Calculated properties

Li3Ti3V5Co8Ge8 in R3m was studied in DFT (r2SCAN), where its bulk modulus equals 173 GPa.